Compound & Symmetry & Case & Method & Remark & Result \\
\hline
MnCuGa & P-62m & (10-10) surface, 20.1 Å film & r²SCAN+rVV10 & - & E$_{vac}$ − E$_{F}$ 4.49 eV \\
ordered MoS$_{1.5}$Te$_{0.5}$ & Pmc2$_{1}$ & freestanding sheet, 2 layers & LDA & doubtful & E$_{vac}$ − E$_{CBM}$ 5.59 eV \\